Calculated properties

r2SCAN on HSE06 geometries predicts that the ($\mathrm{B_{Ga}}$–$\mathrm{Li_{Ga}}$) defect complex in gallium mononitride (charge -1, spin 1/2, about C1 symmetry, nucleus: Ga with 4 N at 1.92 to 2.02 Å, 2.02 Å from the atom with the most spin) (remark: the isotropic part lacks core polarization; in a test radical the isotropic part was over 25% off the all-electron value) has an isotropic ⁶⁹Ga hyperfine coupling a of -91.2 MHz and an axial ⁶⁹Ga hyperfine coupling b (A∥ = a + 2b) of -2.84 MHz.